{"formula": "Ca4PbTe5", "sg": "I4/mmm, tetragonal", "case": "at p = 2 GPa", "xc": "r2SCAN", "lowest optical phonon at the zone centre (negative if imaginary) [cm⁻¹]": 29.07, "mean electronic relative permittivity": 8.665, "long-wavelength refractive index (mean over directions)": 2.944}
{"formula": "ordered Hg0.25Zn0.75Te", "sg": "R3m, rhombohedral", "xc": "r2SCAN", "lowest optical phonon at the zone centre (negative if imaginary) [cm⁻¹]": 22.45, "mean lattice thermal conductivity at 300 K [W/(m K)]": 2.481, "lattice thermal conductivity across the c axis at 300 K [W/(m K)]": 3.091, "mean lattice thermal conductivity at 300 K with a single isotope of each element [W/(m K)]": 2.537}
{"formula": "Au5Ag", "sg": "Cmmm, orthorhombic", "case": "under uniaxial strain of +1% in the [010] direction, other dimensions fixed", "xc": "PBEsol", "lowest optical phonon at the zone centre (negative if imaginary) [cm⁻¹]": 63.56}
{"formula": "ZnNbF6", "sg": "P312, trigonal", "xc": "MACE-MPA-0 (machine-learned potential)", "lowest optical phonon at the zone centre (negative if imaginary) [cm⁻¹]": 99.15}